{"compound": "tetragonal EuP2O4I", "space_group": "P4/mmm, #123", "method": "PBEsol", "calculated band gap [eV]": 0.00}
{"compound": "rhombohedral PtCo3Si4", "space_group": "R3, #146", "method": "r2SCAN", "density of states within about 0.2 eV of the Fermi level [states/eV per atom]": 0.424, "shear modulus (Hill average) [GPa]": 88.45, "Young's modulus (Hill average) [GPa]": 235.9, "elastic constant C11 [GPa]": 356.0, "elastic constant C12 [GPa]": 173.1, "elastic constant C13 [GPa]": 171.1}
{"compound": "HgTe", "space_group": "F-43m", "system": "+1.2% biaxial strain in the (001) plane", "method": "LAK", "energy relative to the unstrained cell [meV/atom]": 1.112, "mean in-plane stress, positive in tension [GPa]": 0.398}
{"compound": "tetragonal SrTiSb", "space_group": "I4/mmm, #139", "system": "(110) plane strained biaxially by +1%", "method": "r2SCAN", "lattice constant a [Å]": 4.398, "lattice constant c [Å]": 17.46, "density [g/cm³]": 5.061, "mean distance to the nearest neighbour [Å]": 3.029, "shortest distance from Sb to its first shell of neighbours [Å]": 2.918, "longest distance from Sb to its first shell of neighbours [Å]": 3.290}
{"compound": "monoclinic LaLu3N2Se2F2", "space_group": "Cm, #8", "system": "(010) plane strained biaxially by -1%", "method": "HSE06", "calculated band gap [eV]": 2.60}
{"compound": "tetragonal nickel monosilicide", "space_group": "P4/nmm, #129", "method": "r2SCAN", "lowest optical phonon at the zone centre (negative if imaginary) [cm⁻¹]": 196.1}
{"compound": "orthorhombic TaW3Ru2", "space_group": "Cmm2, #35", "method": "PET-MAD-S 1.6 (machine-learned potential)", "volume [Å³/atom]": 15.5}
{"compound": "NiRu3Co4", "space_group": "C222", "method": "optPBE-vdW", "net moment [μB/atom]": 0.56}
{"compound": "tetragonal IrAu3", "space_group": "I4/mmm, #139", "method": "PET-MAD-S 1.6 (machine-learned potential)", "remark": "without LO-TO splitting", "top optical phonon [cm-1]": 166}
{"compound": "monoclinic antimony monohydride", "space_group": "P21/m, #11", "method": "rev-vdW-DF2", "remark": "doubtful", "lattice constant a [Å]": 4.591, "lattice constant c [Å]": 4.679}
{"compound": "monoclinic Ca3CoC4", "space_group": "C2/m, #12", "system": "(100) plane strained biaxially by -0.5%", "method": "PBEsol+DMFT", "largest lasting moment of a d shell in the paramagnet [μB]": 0.400, "largest instantaneous moment of a d shell [μB]": 1.371, "mass enhancement of the quasiparticles": 1.726}
{"compound": "Cd2Hg3S2Te3", "space_group": "R3m", "method": "r2SCAN", "volume [Å³/atom]": 31.3}